crystal & space group & system & functional & result & observed \\
\hline
Cu$_2$K$_4$Sb$_3$Te$_8$ & R3m & - & r2SCAN & ΔE$_f$ -0.56 eV atom⁻¹ & - \\
SrFe2N3 & Cc & - & r2SCAN & density 5.21 g/cm³; energy relative to the most stable decomposition products 152 meV/atom; cohesion energy 4.54 eV atom⁻¹; density of states at the Fermi level 0.19 per eV per atom & - \\
lithium stannate & C2/c & - & r2SCAN & V/N 9.7 A^3/atom & - \\
α-CdSO4 & Pmn21 & - & PBE & shear modulus 23 GPa; tensile modulus 61 GPa & - \\
CuSi$_2$P$_3$ & Imm2 & - & mBJ & theoretical mBJ band gap 0.00 eV & - \\
tetragonal tungsten monoboride & - & - & r2SCAN & density 15.63 g/cm³; cohesion energy 7.46 eV atom⁻¹; density of states at the Fermi level 0.28 per eV per atom & density = 16 g/cm³ (α, tetragonal, theoretical density), cohesive energy = 7.73 eV per atom (tetragonal, atomization energy from thermochemical data at 298 K) \\
nickel diphosphide & Pnma & - & PBE & net spin moment 0.00 μB per atom & - \\
Ti$_2$Cs$_4$Si$_2$S$_{11}$ & P1 & NM calculation & r2SCAN+rVV10 & ΔE$_f$ -1.31 eV atom⁻¹ & - \\